r2SCAN+rVV10 predicts that the etch step H(g) → H (on the site's own Si), with the surface's Ge-Si parted (the first reaction of H• near the Si-Si back bond of (*Ge)(*Si)(*SiH)SiH; Ge in place of one of the site's Si neighbours) on (2×1)-reconstructed Si(100) carrying one H on every dimer atom (1.18 nm^2 surface supercell) has a difference in zero-point vibrational energy between the product and the separated reactants of 0.20 eV.
HSE06 gives an Au-on-Si substitution (Au_Si) in low quartz (silicon(IV) oxide) (charge +1, spin 1, about C1 symmetry, nucleus: O with 1 Si at 1.65 Å and 1 Au at 1.87 Å, 1.87 Å from the atom with the most spin, the higher in isotropic coupling's size of 2 such) a ¹⁷O isotropic hyperfine coupling constant of -12.6 MHz, a uniaxial hyperfine constant b of the oxygen-17 nucleus (A∥ = a + 2b) of -29.8 MHz, a ¹⁷O quadrupole coupling constant of 8.35 MHz, an EFG asymmetry parameter η of 0.71, a N↑ − N↓ in the atom's Voronoi cell of 0.360 electrons and a PAW-sphere s spin population of the atom of 0.006 electrons.
PBE0-D3(BJ)//ωB97X-D3(BJ) predicts that gaseous RuCl2(NH2) (name: amidodichlororuthenium) (remark: not checked against measurements) has an ionization energy without geometry relaxation of 8.59 eV, an AIE of 8.48 eV, a VEA of 1.75 eV, an electron affinity (adiabatic) of 2.43 eV and a VDE (anion) of 2.77 eV.
r2SCAN predicts that a Zn atom (bonded to 4 O; 3.34 Å from the defect) at an O vacancy holding one H (charge -1; as H on metal; the missing O was bonded to 3 In and 1 Ga; nearest metals Ga at 2.0 Å, In at 2.2 Å, In at 2.3 Å, In at 2.7 Å and In at 3.0 Å) in amorphous InGaZnO4 of low density (5.53 g/cm³) (remark: such values missed their lab check; a learned potential made the glass; metals trap two of the electrons, and in HSE06 such forms are almost never as stable as charge +1) has a ⁶⁷Zn quadrupolar coupling constant C_Q of 16.5 MHz and an EFG asymmetry parameter η of 0.87.
PBEsol on r2SCAN+rVV10 geometries predicts that a periodic (110) heterostructure of alternating B1-phase SrO and BaO layers (3 and 1 cation planes in turn, stress-free, space group Pmmm, pseudocubic axes a ≤ b) (remark: not checked against measurements) has a mean Sr Born charge Z* parallel to a of 2.47 e, a site-averaged b-axis Born effective charge of strontium of 2.47 e, a Born effective charge along c averaged over all Sr ions of 2.44 e, a mean Ba Born charge Z* parallel to a of 2.69 e, a site-averaged b-axis Born effective charge of barium of 2.69 e and a Born effective charge along c averaged over all Ba ions of 2.86 e.
RPBE//rev-vdW-DF2 predicts that Ni(dmap)2 adsorbed on Ni/Si-terminated NiSi(111) precovered with 2.6 Si per nm² (1.54 nm² cell, dmap: 1-dimethylamino-2-propoxide) (remark: the same calculation in rev-vdW-DF2 missed its lab check on clean surfaces; an adsorbed state may be short-lived; it binds differently on the clean surface) has a weakening of adsorption relative to the clean surface (positive if weaker) of 0.10 eV.
r2SCAN+rVV10 predicts that the reaction Ru(tmm)(CO)3 → Ru(tmm)(CO)2* + CO (Ru(tmm)(CO)3 = tricarbonyl(trimethylenemethane)ruthenium) at a full inhibitor layer of acetic acid (bound by AcOH + OH* → C2H3O2* + H2O; 3.4 per nm²) on model native oxide of W: a-WO3, 4.1 OH nm⁻² (simulation cell cross-section 1.46 nm²) (remark: not checked against measurements; one patch of a glass that a learned potential made) has a reaction energy before product desorption, relative to the separated reactants of 0.59 eV and a reaction energy between isolated reactants and isolated products of 0.92 eV.
HSE06 gives a Rh-on-Si substitution (Rh_Si) in 4H-carborundum (h configuration on the Si sublattice, M(q = 0) = 1 μ_B, M(q = -1) = 2 μ_B) an E(0/−) - E_VBM of 2.14 eV and an E_CBM - E(0/−) of 1.00 eV.
r2SCAN+rVV10 gives w-GaN with a 180° domain wall on (11-20) (armchair-type inversion domain boundary, (0001) biaxial strain +4%) a ⟨d(Ga)⟩ in the domain interior of 1.985 angstrom, a mean Ga bond length at the domain wall of 1.982 angstrom and a mean Ga bond length at the transition state for domain-wall motion of 1.996 angstrom.
PBEsol + defect scattering theory predicts that substitutional F (F_Cu) in copper (Cu) (Fm-3m, no. 225) (remark: another form has nearly the same energy) has a specific residual resistivity (dilute limit) of 5.04 μΩ cm per at.%.
r2SCAN+rVV10 gives epitaxial Hf strained to the in-plane lattice of Mg(0001) (film thickness 1 ML) a WF of 4.44 eV, a minimum first-layer–substrate Mg distance of 3.14 angstrom, a surface-layer spin moment per atom, magnitude, from Hirshfeld analysis of 0.88 Bohr magnetons and an Ed − EF of the surface layer of 1.44 eV.
rev-vdW-DF2//r2SCAN+rVV10 predicts that tricarbonyl(cycloheptatriene)molybdenum adsorbed on a full inhibitor layer of 3-hexyne (bound by hexyne → C6H9* + ½ H2; 3.4 per nm²) on bare W(110) (1.48 nm² cell) (remark: not checked against measurements) has a non-dissociative adsorption energy (negative if bound) of -0.52 eV.
a mean-field microkinetic model on rev-vdW-DF2 (worse than guessing on published processes) gives thermal ALD of RhAl on Al/Rh-terminated RhAl(110) from [RhCl(CO)2]2, then Al(N(CH3)2)3, then H2 (doses: 10 Pa for 2 s then 100 Pa for 10 s then 100 Pa for 10 s, with 5 s purges) (remark: this model missed its lab check; growth from the precursor alone may be false; the model has no sink for the precursor's carbon, so any that stays limits growth; no sign that the precursor is stable; the film may be impure) an upper temperature limit of the ALD window (scanned from 50 to 400 °C) of 250 °C.
r2SCAN-D4//ωB97X-D3(BJ) gives the gas-phase dissociative electron attachment e⁻ + GaMe3(PH3) → GaMe3⁻ + PH3 (remark: not checked against measurements) a thermochemical onset at 0 K of 0.37 eV.
non-spin-polarized r2SCAN+rVV10//rev-vdW-DF2 predicts that Ir(111): cyclo[C(CH2)CHCHCHCH]* → cyclo[C(CH)CHCHCHCH]* + H* (remark: the same calculation in rev-vdW-DF2 missed its lab check; these minima needn't be the lowest) has a forward reaction barrier relative to the local minimum directly before the TS of 1.105 eV and an activation energy for the back reaction from the local minimum just after the saddle point of 0.404 eV.
scalar-relativistic ωB97M-V predicts that the Na + Br system (two neutral atoms in free space) (lowest electronic state found, head-on collision, vs. center-of-mass energy) (remark: not checked against measurements) has a distance of closest approach r0 at E = 1000 eV of 0.460 angstrom and a distance of closest approach r0 at E = 3000 eV of 0.3026 angstrom.